Calculated properties

Calculations on a neutral Si atom on C's site in H-covered diamond (110) surface (1.07 nm² cell) with ωB97M-V//r2SCAN+rVV10 (remark: r2SCAN+rVV10 missed its lab check) yield an E_seg from atomic layer 5 to the outermost atomic layer (negative if favourable) of -2.00 eV, an E_seg (atomic layer 5 → 2, negative = favorable) of -0.80 eV, a ΔE_seg from the 5th to the 3rd atomic layer (negative favours segregation) of -0.19 eV and an energy of segregation from the 5th to the 4th atomic layer (negative when favoured) of -0.04 eV.